First-principles data

formula & space group & system & method & avg. E_bind of Li in the lattice [eV atom⁻¹] & average open-circuit voltage (OCV) for full lithium removal [V] & ΔV/V_0 on Li insertion (V_0 = volume of the Li-free host) [%] & E_hull of the fully Li-depleted phase (that phase excluded from the hull) [meV/atom] & average deinsertion voltage V_av (100% of Li removed) [V] \\
\hline
LiMn2AsO6 & R3, rhombohedral & element: Li & r²SCAN & 3.69 & 3.69 & 4.8 & 78 & 3.69 \\